DFT results

alpha-Al$_2$O$_3$ (R-3c), point defect Sb$_{\mathrm{Al}}$, charge -1, spin 1/2, about C3 symmetry, nucleus: Sb with 3 O at 2.08 Å, part of the defect and with the most spin / HSE06 (remark: the isotropic part lacks core polarization) / ¹²¹Sb Fermi contact hyperfine constant: -422 MHz / axial hyperfine parameter b of ¹²¹Sb (A∥ = A$_{iso}$ + 2b): 674 MHz
Si, Sb$_{\mathrm{Si}}$-v$_{\mathrm{Si}}$ pair, charge 0, spin 1/2, about Cs symmetry, nucleus: Sb with 3 Si at 2.57 to 2.59 Å, part of the defect, 3.58 Å from the atom with the most spin / r²SCAN on HSE06 geometries (remark: the ground state is unsure; the isotropic part lacks core polarization; in a test radical the isotropic part was over 25% off the all-electron value) / ¹²¹Sb Fermi contact hyperfine constant: 436 MHz / axial hyperfine parameter b of ¹²¹Sb (A∥ = A$_{iso}$ + 2b): -12.5 MHz